{"formula": "ScCu₂InO₄", "sg": "C2/m", "case": "+3% [001] uniaxial strain, lateral dimensions fixed", "xc": "DFT (PBEsol)", "remark": "doubtful", "directionally averaged hole effective mass (harmonic mean) [m_e]": 3.893}
{"formula": "InTe", "sg": "P6̄m2", "case": "under biaxial strain of -0.75% in the (0001) plane", "observed": "unstrained InTe (tetragonal, I4/mcm): hole mass 0.26 m_e", "xc": "PBE+D4", "directionally averaged hole effective mass (harmonic mean) [m_e]": 0.102, "strain-induced change in total energy [meV/atom]": 0.755, "mean biaxial stress (tension positive) [GPa]": -0.472}
{"formula": "ZrSiN₂O", "sg": "Cc", "case": "with the lattice vectors of GeSiN₂O", "xc": "rev-vdW-DF2", "directionally averaged hole effective mass (harmonic mean) [m_e]": 1.201}
{"formula": "RbBiO₂", "sg": "R3̄m", "xc": "DFT (PBEsol)", "directionally averaged hole effective mass (harmonic mean) [m_e]": 1.888}